At the Boltzmann equation in PET-OMat, on a structure that the potential relaxed and DFT didn't level, ZnO (P63mc) (temperature: 300, grain: 20) shows an average lattice thermal conductivity at 300 K for a grain size of 20 nm (BTE, machine-learning potential) of 9.27 W/m-K.